Calculated properties

monoclinic Al₄Ga₂N₃P₃ [Cm, No. 8] by HSE06+D3(BJ) -> alloy formation enthalpy from the R3m parent compounds Al₂NP and Ga₂NP -2.402 meV/atom